Computed values

Calculations on the elementary step CH$_3$OH* → CH$_3$O* + H* on O-covered Ru(0001) with 11.8 preadsorbed O atoms per nm² (A = 1.02 nm²) with harmonic transition-state theory on optB88-vdW//rev-vdW-DF2 (remark: the same calculation in rev-vdW-DF2 missed its lab check on clean surfaces' barriers) yield a log10(k$_1$/s⁻¹), forward step, T = 200 °C of 0.6, a log10(k$_1$/s⁻¹), forward step, T = 300 °C of 2.7, a log10(k$_1$/s⁻¹), forward step, T = 400 °C of 4.2, a log10 k$_b$ (s⁻¹ per site, unit coverages) at 300 °C of 6.3 and a log10 of the probability of reaction per impinging gas molecule at 300 °C, provided the layer does not block it of -7.3.
Calculations on the reaction SiH4* → SiH3* + H* on Ir(211) precovered with 1.6 hfac per nm² (1.82 nm² cell, hfac: hexafluoroacetylacetonate) with harmonic transition-state theory on optB88-vdW//rev-vdW-DF2 (remark: the same calculation in rev-vdW-DF2 missed its lab check on clean surfaces' barriers; it may split as it lands; the saddle is mainly another motion than the bond's breaking; may be too fast, as any rise to the separated fragments isn't counted; a reactant or product has no intact minimum) yield a log10(k$_1$/s⁻¹), forward step, T = 200 °C of 8.3, a log10(k$_1$/s⁻¹), forward step, T = 300 °C of 8.8 and a log10(k$_1$/s⁻¹), forward step, T = 400 °C of 9.1.
With harmonic transition-state theory on rev-vdW-DF2, we obtain for Si$_2$Cl$_6$* dissociating to SiCl$_2$SiCl$_3$* + Cl* on Ni/Si-terminated NiSi(111) at 1.3 iPr-amd/nm² (1.54 nm² cell, iPr-amd: N,N'-diisopropylacetamidinate) (remark: this method missed its lab check on clean surfaces' barriers; may be too fast, as any rise to the separated fragments isn't counted) a log10(k$_1$/s⁻¹), forward step, T = 200 °C of 8.3, a log10(k$_1$/s⁻¹), forward step, T = 300 °C of 9.2, a log10(k$_1$/s⁻¹), forward step, T = 400 °C of 9.9 and a log10 of the probability of reaction per impinging gas molecule at 300 °C, provided the layer does not block it of -2.6.
Calculations on the loss of one Cl atom from adsorbed SiCl$_2$F to the Co/Si-terminated CoSi$_2$(110) surface, leaving SiClF* and Cl* with harmonic transition-state theory on r2SCAN+rVV10//rev-vdW-DF2 (remark: the same calculation in rev-vdW-DF2 missed its lab check on barriers) yield a log10(k$_1$/s⁻¹), forward step, T = 200 °C of 11.2, a log10(k$_1$/s⁻¹), forward step, T = 300 °C of 11.4, a log10(k$_1$/s⁻¹), forward step, T = 400 °C of 11.6 and a log10 k$_b$ (s⁻¹ per site, unit coverages) at 300 °C of 11.1.
With harmonic transition-state theory on optB88-vdW//rev-vdW-DF2, we obtain for the reaction Mo(CH2CHCH2)Cp(CO)2* → Mo(cyclo[CCHCHCHCH])(CH2CHCH2)(CO)2* + H* on Mo(111) (remark: the same calculation in rev-vdW-DF2 missed its lab check on barriers) a log10(k$_1$/s⁻¹), forward step, T = 200 °C of 7.5, a log10(k$_1$/s⁻¹), forward step, T = 300 °C of 8.5, a log10(k$_1$/s⁻¹), forward step, T = 400 °C of 9.2 and a log10 k$_b$ (s⁻¹ per site, unit coverages) at 300 °C of 5.7.
Calculations on the reaction Ti(CH3)2Cp2* → Ti(CH3)Cp2* + CH3* on N/Ti-terminated TiN(100) with harmonic transition-state theory on RPBE//rev-vdW-DF2 (remark: the barrier may be too low, as DFT didn't follow the whole path; the reactant is unbound in this method, so this means little) yield a log10(k$_1$/s⁻¹), forward step, T = 200 °C of 7.2, a log10(k$_1$/s⁻¹), forward step, T = 300 °C of 8.3 and a log10(k$_1$/s⁻¹), forward step, T = 400 °C of 9.1.
Calculations on the surface reaction CH$_3$CH(CH$_3$)N* → CH$_3$C(CH$_3$)N* + H* over η2-CuAl(001) (Al/Cu termination, b < c < a setting) with harmonic transition-state theory on optB88-vdW//rev-vdW-DF2 (remark: the same calculation in rev-vdW-DF2 missed its lab check on barriers) yield a log10(k$_1$/s⁻¹), forward step, T = 200 °C of 13.0, a log10(k$_1$/s⁻¹), forward step, T = 300 °C of 13.1, a log10(k$_1$/s⁻¹), forward step, T = 400 °C of 13.1 and a log10 k$_b$ (s⁻¹ per site, unit coverages) at 300 °C of 8.1.
Calculations on decomposition of SiH$_3$N(CH$_3$)$_2$* to N(CH$_3$)$_2$* + SiH$_3$* on C54-structured TiSi$_2$(111) with Si termination and a precoverage of 1.7 C$_6$H$_6$/nm² (A = 1.82 nm²) with harmonic transition-state theory on optB88-vdW//rev-vdW-DF2 (remark: the same calculation in rev-vdW-DF2 missed its lab check on clean surfaces' barriers; the barrier may be too high, as the path starts above the reactants' lowest state; may be too fast, as any rise to the separated fragments isn't counted) yield a log10(k$_1$/s⁻¹), forward step, T = 200 °C of 9.3, a log10(k$_1$/s⁻¹), forward step, T = 300 °C of 9.9 and a log10(k$_1$/s⁻¹), forward step, T = 400 °C of 10.3.